amorphous InGaZnO4 of low density (5.53 g/cm³), In atom (bonded to 5 O at 2.05 to 2.34 Å), defect-free, quenched sample 7 by HSE06 on r2SCAN geometries (remark: such values missed their lab check, which had only other elements; a learned potential made the glass) => ¹¹⁵In C_Q -288 MHz